{"formula": "HoO8RbS2", "sg": "P-3", "xc": "r2SCAN shifted to the HSE06 gap", "refractive index at 589 nm (across c)": 1.56, "refractive index at 589 nm (along c)": 1.57}
{"formula": "LiAuSe", "sg": "Fddd", "xc": "r2SCAN shifted to the HSE06 gap", "refractive index at 589 nm (along a)": 2.79, "refractive index at 589 nm (along b)": 2.76, "refractive index at 589 nm (along c)": 2.74}